Calculated properties

crystal & case & theory & remark & initial-state B 1s core-level binding-energy shift relative to the perfect crystal, averaged over 6 atoms 2.7 Å from the defect center [eV] & B 1s binding energy shift relative to defect-free bulk in the initial-state approximation (single atom 2.8 Å from the defect centre) [eV] & initial-state B 1s core-level binding-energy shift relative to the perfect crystal, averaged over 2 atoms 2.9 Å from the defect center [eV] \\
\hline
h-BN & nitrogen-hydrogen pair (N_B–H_i), at the measured lattice, charge +1 & DFT-r2SCAN & such values missed their lab check, which had only other elements & 1.35 & 0.85 & 0.85 \\